DFT results

Task: estimate the HSE06+D3(BJ) result for ordered In₀.₅Ga₀.₅At₃ in C2.
Answer: calculated electronic band gap 1.20 eV

Q: What does rev-vdW-DF2 give for ordered Y₂Se₁.₅S₁.₅ in Pmc2₁?
A: The calculated lowest direct bandgap is 0.715 eV.

Task: estimate the PBEsol result for LaSH in P-6m2.
Answer: volume 17.6 Å3/atom

Q: What does PBEsol give for Ni₂Ir in P-6m2 (remark: without LO-TO splitting)?
A: The highest Γ-point phonon frequency is 285 cm⁻¹.